Computed values

crystal & space group & case & functional & volume [Å³/atom] \\
\hline
FrKF2 & R-3m & -2.4% biaxial strain in the (0001) plane & PET-MAD-S 1.6 (machine-learned potential) & 24.0 \\
Mg2Zn2S3Te & Amm2 & -1.2% uniaxial strain along [010] & DFT-PBEsol & 22.9 \\
Cu$_2$AgSbTe$_4$ & C2/m & - & DFT-PBEsol & 24.5 \\
Sc$_2$CoIn & P4/mmm & -1.5% biaxial strain in the (100) plane & DFT-PBEsol & 17.9 \\
Ti$_2$PtAl$_3$ & P3m1 & - & DFT-r2SCAN & 16.2 \\
MnCo$_2$Ga$_3$ & P4/mmm & -1.2% biaxial strain in the (110) plane & DFT-r2SCAN & 12.1 \\
SrCaZnBi$_2$ & Cmc2$_1$ & - & HISS & 31.5 \\
MgZrZn & P4/nmm & +3.6% biaxial strain in the (001) plane & DFT-r2SCAN & 19.5 \\
YAgSn$_2$S$_4$ & P2/m & - & PET-OMat-S (machine-learned potential) & 23.4 \\
Mg$_3$Hf$_4$Zr$_2$ & P$\bar{1}$ & at 4 GPa & SG4 & 21.3 \\
HfTi3CN3 & Pm-3m & - & DFT-r2SCAN & 10.2 \\
MgY2ScN & P4/mmm & - & TM & 21.4 \\
LiAcSbH & P3m1 & - & DFT-PBEsol & 20.3 \\
Na$_2$MgI$_4$ & I4/mmm & - & DFT-r2SCAN & 38.7 \\
MgCd$_3$SeTe$_3$ & Pm & - & MACE-MPA-0 (machine-learned potential) & 34.5 \\
La$_4$ZrPb$_3$O$_4$ & I4mm & - & DFT-HSE06 & 24.4 \\
BaCN2 & R-3m & - & DFT-r2SCAN & 20.4 \\
RbIrTe$_2$ & P6$_3$/mmc & - & DFT-r2SCAN & 29.5 \\
Sc$_4$TiO$_8$ & C2/m & -0.75% biaxial strain in the (010) plane & MACE-MPA-0 (machine-learned potential) & 12.5 \\
PbSn$_2$S$_3$ & Immm & - & PET-OMat-S (machine-learned potential) & 25.7 \\
RbBrF2 & R-3m & -0.75% biaxial strain in the (0001) plane & DFT-PBEsol & 26.8 \\
Zr2Zn & C2/m & - & DFT-r2SCAN & 20.4 \\
ordered Ga$_{0.5}$Al$_{0.5}$As & P3m1 & +1% biaxial strain in the (0001) plane & optPBE-vdW & 24.3 \\
KGeO$_6$I & P312 & +1.2% uniaxial strain along [1-100] & optB88-vdW & 15.5 \\